orthorhombic Mg3Rh2Ag [Cmmm] by r²SCAN -> imaginary dielectric function ε_2 (interband only) at 3 eV 9.3, imaginary dielectric function ε_2 (interband only) at 5 eV 3.6
tetragonal Ca2IrAgC [P4/mmm] by r²SCAN -> imaginary dielectric function ε_2 (interband only) at 3 eV 8.4, imaginary dielectric function ε_2 (interband only) at 5 eV 3.4
orthorhombic Sn3Se2S [Immm] by r2SCAN+rVV10 -> imaginary dielectric function ε_2 (interband only) at 0.5 eV 21, imaginary dielectric function ε_2 (interband only) at 0.75 eV 17, imaginary dielectric function ε_2 (interband only) at 1 eV 19, imaginary dielectric function ε_2 (interband only) at 1.25 eV 23, imaginary dielectric function ε_2 (interband only) at 1.5 eV 26, imaginary dielectric function ε_2 (interband only) at 2 eV 37
orthorhombic YCoSi3 [Cmmm] by r²SCAN -> imaginary dielectric function ε_2 (interband only) at 0.5 eV 50, imaginary dielectric function ε_2 (interband only) at 0.75 eV 26, imaginary dielectric function ε_2 (interband only) at 1 eV 17, imaginary dielectric function ε_2 (interband only) at 1.25 eV 15, imaginary dielectric function ε_2 (interband only) at 1.5 eV 12, imaginary dielectric function ε_2 (interband only) at 2 eV 14
trigonal Cs3NaPb2F9 [P-3m1] by r²SCAN -> imaginary dielectric function ε_2 (interband only) at 0.5 eV 0.00, imaginary dielectric function ε_2 (interband only) at 0.75 eV 0.24, imaginary dielectric function ε_2 (interband only) at 1 eV 1.8, imaginary dielectric function ε_2 (interband only) at 1.25 eV 1.9, imaginary dielectric function ε_2 (interband only) at 1.5 eV 1.7, imaginary dielectric function ε_2 (interband only) at 2 eV 0.35
Ca4CuGa3 [Pmm2] by r²SCAN -> imaginary dielectric function ε_2 (interband only) at 0.5 eV 44, imaginary dielectric function ε_2 (interband only) at 0.75 eV 37, imaginary dielectric function ε_2 (interband only) at 1 eV 32, imaginary dielectric function ε_2 (interband only) at 1.25 eV 20, imaginary dielectric function ε_2 (interband only) at 1.5 eV 14, imaginary dielectric function ε_2 (interband only) at 2 eV 11
orthorhombic BaAu4Sn [Cmcm] by r²SCAN -> imaginary dielectric function ε_2 (interband only) at 0.5 eV 50, imaginary dielectric function ε_2 (interband only) at 0.75 eV 31, imaginary dielectric function ε_2 (interband only) at 1 eV 36, imaginary dielectric function ε_2 (interband only) at 1.25 eV 33, imaginary dielectric function ε_2 (interband only) at 1.5 eV 24, imaginary dielectric function ε_2 (interband only) at 2 eV 16
rhombohedral Sr2Pt6SiP [R-3m] by r²SCAN -> imaginary dielectric function ε_2 (interband only) at 3 eV 13, imaginary dielectric function ε_2 (interband only) at 5 eV 4.6
orthorhombic WCoP [Pnma] by r²SCAN -> imaginary dielectric function ε_2 (interband only) at 0.5 eV 48, imaginary dielectric function ε_2 (interband only) at 0.75 eV 42, imaginary dielectric function ε_2 (interband only) at 1 eV 37, imaginary dielectric function ε_2 (interband only) at 1.25 eV 28, imaginary dielectric function ε_2 (interband only) at 1.5 eV 24, imaginary dielectric function ε_2 (interband only) at 2 eV 28
pyrite-type OsO2 by r²SCAN -> imaginary dielectric function ε_2 (interband only) at 0.5 eV 49, imaginary dielectric function ε_2 (interband only) at 0.75 eV 57, imaginary dielectric function ε_2 (interband only) at 1 eV 63, imaginary dielectric function ε_2 (interband only) at 1.25 eV 34, imaginary dielectric function ε_2 (interband only) at 1.5 eV 19, imaginary dielectric function ε_2 (interband only) at 2 eV 5.5
BaIr4In6 [I-42m] by r²SCAN -> imaginary dielectric function ε_2 (interband only) at 0.5 eV 75, imaginary dielectric function ε_2 (interband only) at 0.75 eV 43, imaginary dielectric function ε_2 (interband only) at 1 eV 23, imaginary dielectric function ε_2 (interband only) at 1.25 eV 21, imaginary dielectric function ε_2 (interband only) at 1.5 eV 19, imaginary dielectric function ε_2 (interband only) at 2 eV 12
tetragonal HfZrRh [I4mm] by r²SCAN -> imaginary dielectric function ε_2 (interband only) at 0.5 eV 79, imaginary dielectric function ε_2 (interband only) at 0.75 eV 49, imaginary dielectric function ε_2 (interband only) at 1 eV 29, imaginary dielectric function ε_2 (interband only) at 1.25 eV 22, imaginary dielectric function ε_2 (interband only) at 1.5 eV 24, imaginary dielectric function ε_2 (interband only) at 2 eV 28
Hf2Pd6Au [C2/m] by r²SCAN -> imaginary dielectric function ε_2 (interband only) at 0.5 eV 46, imaginary dielectric function ε_2 (interband only) at 0.75 eV 32, imaginary dielectric function ε_2 (interband only) at 1 eV 26, imaginary dielectric function ε_2 (interband only) at 1.25 eV 25, imaginary dielectric function ε_2 (interband only) at 1.5 eV 23, imaginary dielectric function ε_2 (interband only) at 2 eV 20
MnPt3 [P63/mmc] by r²SCAN -> imaginary dielectric function ε_2 (interband only) at 3 eV 18, imaginary dielectric function ε_2 (interband only) at 5 eV 6.3
monoclinic Ba4RhI4 [C2/m] by r2SCAN+rVV10 -> imaginary dielectric function ε_2 (interband only) at 0.5 eV 9.0, imaginary dielectric function ε_2 (interband only) at 0.75 eV 3.3, imaginary dielectric function ε_2 (interband only) at 1 eV 1.2, imaginary dielectric function ε_2 (interband only) at 1.25 eV 1.0, imaginary dielectric function ε_2 (interband only) at 1.5 eV 0.99, imaginary dielectric function ε_2 (interband only) at 2 eV 3.8
cubic Li2AuGe [F-43m] by r²SCAN -> imaginary dielectric function ε_2 (interband only) at 3 eV 6.1, imaginary dielectric function ε_2 (interband only) at 5 eV 12
Ba3Mg2In9 [Immm] by r²SCAN -> imaginary dielectric function ε_2 (interband only) at 3 eV 13, imaginary dielectric function ε_2 (interband only) at 5 eV 3.2
tetragonal LaAu2Al2 [P4/nmm] by r²SCAN -> imaginary dielectric function ε_2 (interband only) at 0.5 eV 53, imaginary dielectric function ε_2 (interband only) at 0.75 eV 32, imaginary dielectric function ε_2 (interband only) at 1 eV 31, imaginary dielectric function ε_2 (interband only) at 1.25 eV 24, imaginary dielectric function ε_2 (interband only) at 1.5 eV 18, imaginary dielectric function ε_2 (interband only) at 2 eV 12
tetragonal NbV3Mo4 [P4/mmm] by r²SCAN -> imaginary dielectric function ε_2 (interband only) at 0.5 eV 66, imaginary dielectric function ε_2 (interband only) at 0.75 eV 40, imaginary dielectric function ε_2 (interband only) at 1 eV 30, imaginary dielectric function ε_2 (interband only) at 1.25 eV 30, imaginary dielectric function ε_2 (interband only) at 1.5 eV 30, imaginary dielectric function ε_2 (interband only) at 2 eV 28
monoclinic La4RhPTe2 [P2/m] by r2SCAN+rVV10 -> imaginary dielectric function ε_2 (interband only) at 3 eV 9.3, imaginary dielectric function ε_2 (interband only) at 5 eV 9.9
CaCu5-type ThNi5 by r²SCAN -> imaginary dielectric function ε_2 (interband only) at 0.5 eV 56, imaginary dielectric function ε_2 (interband only) at 0.75 eV 52, imaginary dielectric function ε_2 (interband only) at 1 eV 54, imaginary dielectric function ε_2 (interband only) at 1.25 eV 45, imaginary dielectric function ε_2 (interband only) at 1.5 eV 38, imaginary dielectric function ε_2 (interband only) at 2 eV 28
tetragonal Mg3Ag2Bi [P4/mmm] by r²SCAN -> imaginary dielectric function ε_2 (interband only) at 3 eV 5.4, imaginary dielectric function ε_2 (interband only) at 5 eV 2.8
Hf3CP [Cmcm] by r²SCAN -> imaginary dielectric function ε_2 (interband only) at 0.5 eV 33, imaginary dielectric function ε_2 (interband only) at 0.75 eV 31, imaginary dielectric function ε_2 (interband only) at 1 eV 28, imaginary dielectric function ε_2 (interband only) at 1.25 eV 28, imaginary dielectric function ε_2 (interband only) at 1.5 eV 26, imaginary dielectric function ε_2 (interband only) at 2 eV 19
monoclinic PdInGa3 [P21/m] by r²SCAN -> imaginary dielectric function ε_2 (interband only) at 0.5 eV 99, imaginary dielectric function ε_2 (interband only) at 0.75 eV 73, imaginary dielectric function ε_2 (interband only) at 1 eV 69, imaginary dielectric function ε_2 (interband only) at 1.25 eV 65, imaginary dielectric function ε_2 (interband only) at 1.5 eV 50, imaginary dielectric function ε_2 (interband only) at 2 eV 32